SnMoO$_{4}$ (I4$_{1}$md) / r2SCAN meta-GGA / root-mean-square displacement of Sn along one axis at 0 K 0.029 Å / root-mean-square displacement of Mo along one axis at 0 K 0.030 Å / root-mean-square displacement of O along one axis at 0 K 0.053 Å
quartz-type BPO$_{4}$ / r2SCAN meta-GGA / root-mean-square displacement of B along one axis at 0 K 0.050 Å / root-mean-square displacement of P along one axis at 0 K 0.037 Å / root-mean-square displacement of O along one axis at 0 K 0.054 Å
Cu$_{4}$CoGe$_{2}$S$_{7}$ (C2) / r2SCAN meta-GGA / root-mean-square displacement of Cu along one axis at 0 K 0.051 Å / root-mean-square displacement of Co along one axis at 0 K 0.046 Å / root-mean-square displacement of Ge along one axis at 0 K 0.041 Å / root-mean-square displacement of S along one axis at 0 K 0.049 Å
LiAlAs$_{2}$O$_{7}$ (C2) / r2SCAN meta-GGA / root-mean-square displacement of Li along one axis at 0 K 0.098 Å / root-mean-square displacement of Al along one axis at 0 K 0.044 Å / root-mean-square displacement of As along one axis at 0 K 0.033 Å / root-mean-square displacement of O along one axis at 0 K 0.057 Å
Ag$_{2}$GaBS$_{4}$ (I$\bar{4}$) / r2SCAN meta-GGA / root-mean-square displacement of Ag along one axis at 0 K 0.052 Å / root-mean-square displacement of Ga along one axis at 0 K 0.043 Å / root-mean-square displacement of B along one axis at 0 K 0.060 Å / root-mean-square displacement of S along one axis at 0 K 0.050 Å
MgNb$_{4}$O$_{10}$ (P1) / r2SCAN meta-GGA / root-mean-square displacement of Mg along one axis at 0 K 0.050 Å / root-mean-square displacement of Nb along one axis at 0 K 0.032 Å / root-mean-square displacement of O along one axis at 0 K 0.055 Å
Ni$_{3}$TeO$_{8}$ (P2) / r2SCAN+U / root-mean-square displacement of Ni along one axis at 0 K 0.036 Å / root-mean-square displacement of Te along one axis at 0 K 0.027 Å / root-mean-square displacement of O along one axis at 0 K 0.053 Å
ordered ZnSe$_{0.2}$S$_{0.8}$ (I$\bar{4}$m2) / r2SCAN meta-GGA / root-mean-square displacement of Zn along one axis at 0 K 0.047 Å / root-mean-square displacement of Se along one axis at 0 K 0.041 Å / root-mean-square displacement of S along one axis at 0 K 0.049 Å
Mg$_{2}$HgSe$_{3}$ (Cc) / r2SCAN+rVV10 / root-mean-square displacement of Mg along one axis at 0 K 0.062 Å / root-mean-square displacement of Hg along one axis at 0 K 0.047 Å / root-mean-square displacement of Se along one axis at 0 K 0.047 Å
SrGeSe$_{2}$ (Pmc2$_{1}$) / r2SCAN+rVV10 / root-mean-square displacement of Sr along one axis at 0 K 0.044 Å / root-mean-square displacement of Ge along one axis at 0 K 0.047 Å / root-mean-square displacement of Se along one axis at 0 K 0.045 Å
Bi$_{4}$Ir$_{6}$O$_{19}$ (I23) / r2SCAN meta-GGA / root-mean-square displacement of Bi along one axis at 0 K 0.041 Å / root-mean-square displacement of Ir along one axis at 0 K 0.025 Å / root-mean-square displacement of O along one axis at 0 K 0.055 Å
BaLaCuO$_{4}$ (I4mm) / r2SCAN meta-GGA / root-mean-square displacement of Ba along one axis at 0 K 0.033 Å / root-mean-square displacement of La along one axis at 0 K 0.033 Å / root-mean-square displacement of Cu along one axis at 0 K 0.037 Å / root-mean-square displacement of O along one axis at 0 K 0.061 Å
InAlTe$_{3}$ (Cc) / r2SCAN+rVV10 / root-mean-square displacement of In along one axis at 0 K 0.044 Å / root-mean-square displacement of Al along one axis at 0 K 0.056 Å / root-mean-square displacement of Te along one axis at 0 K 0.043 Å
CdZn$_{4}$Te$_{4}$S (Imm2) / r2SCAN+rVV10 / root-mean-square displacement of Cd along one axis at 0 K 0.046 Å / root-mean-square displacement of Zn along one axis at 0 K 0.050 Å / root-mean-square displacement of Te along one axis at 0 K 0.040 Å / root-mean-square displacement of S along one axis at 0 K 0.052 Å
BaPd(PO$_{4}$)$_{2}$ (C2/m) / r2SCAN meta-GGA / root-mean-square displacement of Ba along one axis at 0 K 0.041 Å / root-mean-square displacement of Pd along one axis at 0 K 0.030 Å / root-mean-square displacement of P along one axis at 0 K 0.039 Å / root-mean-square displacement of O along one axis at 0 K 0.058 Å
Zn2NiV3O8 (C2) / r2SCAN+U / root-mean-square displacement of Zn along one axis at 0 K 0.041 Å / root-mean-square displacement of Ni along one axis at 0 K 0.039 Å / root-mean-square displacement of V along one axis at 0 K 0.039 Å / root-mean-square displacement of O along one axis at 0 K 0.052 Å
MgBeTe$_{2}$ (Pmn2$_{1}$) / r2SCAN+rVV10 / root-mean-square displacement of Mg along one axis at 0 K 0.061 Å / root-mean-square displacement of Be along one axis at 0 K 0.073 Å / root-mean-square displacement of Te along one axis at 0 K 0.041 Å
CaMo$_{3}$(BO$_{3}$)$_{4}$ (C2) / r2SCAN+U / root-mean-square displacement of Ca along one axis at 0 K 0.051 Å / root-mean-square displacement of Mo along one axis at 0 K 0.032 Å / root-mean-square displacement of B along one axis at 0 K 0.052 Å / root-mean-square displacement of O along one axis at 0 K 0.057 Å
Nb$_{3}$SeI$_{3}$Br$_{4}$ (P3m1) / r2SCAN+rVV10 / root-mean-square displacement of Nb along one axis at 0 K 0.036 Å / root-mean-square displacement of Se along one axis at 0 K 0.040 Å / root-mean-square displacement of I along one axis at 0 K 0.040 Å / root-mean-square displacement of Br along one axis at 0 K 0.045 Å
Cu$_{2}$HgSiSe$_{2}$S$_{2}$ (C2) / r2SCAN meta-GGA / root-mean-square displacement of Cu along one axis at 0 K 0.055 Å / root-mean-square displacement of Hg along one axis at 0 K 0.044 Å / root-mean-square displacement of Si along one axis at 0 K 0.048 Å / root-mean-square displacement of Se along one axis at 0 K 0.042 Å / root-mean-square displacement of S along one axis at 0 K 0.050 Å
BaCu(SeO$_{3}$)$_{2}$ (C2/c) / r2SCAN meta-GGA / root-mean-square displacement of Ba along one axis at 0 K 0.041 Å / root-mean-square displacement of Cu along one axis at 0 K 0.045 Å / root-mean-square displacement of Se along one axis at 0 K 0.043 Å / root-mean-square displacement of O along one axis at 0 K 0.067 Å
MgAl2TeSe3 (P1) / r2SCAN+rVV10 / root-mean-square displacement of Mg along one axis at 0 K 0.062 Å / root-mean-square displacement of Al along one axis at 0 K 0.053 Å / root-mean-square displacement of Te along one axis at 0 K 0.041 Å / root-mean-square displacement of Se along one axis at 0 K 0.046 Å